When K2AgYI6 (R3) is calculated with GGA-PBEsol, the average electron effective mass is 0.65 m_e.

We ran SOGGA11-X on MgCu2SnTeSe3 (Cm) and found that its theoretical energy band gap is 2.73 eV.